First-principles data

* SiH3N(CH3)2 on the Ni-terminated (100) surface of δ-Ni2Si (axes b < a < c) bearing 5.7 CO species per nm², supercell area of 1.05 nm²: r²SCAN+rVV10//rev-vdW-DF2 (remark: the same calculation in rev-vdW-DF2 missed its lab check on clean surfaces; the layer rearranges into a higher form than its reference, and a lower one may exist; an adsorbed state may be short-lived; it may split as it lands) Ead (negative = bound) -1.86 eV, ΔΔE_ads vs. clean surface (positive = weaker binding) 0.69 eV
* AlI3 on Al/Sc-terminated Al3Sc(111) with 16.4 preadsorbed Al atoms/nm², supercell area of 1.16 nm²: optB88-vdW//rev-vdW-DF2 (remark: the same calculation in rev-vdW-DF2 missed its lab check on clean surfaces; the surface itself rearranges; the layer rearranges into a lower form than its reference; an adsorbed state may be short-lived) Ead (negative = bound) -2.37 eV, ΔΔE_ads vs. clean surface (positive = weaker binding) 0.17 eV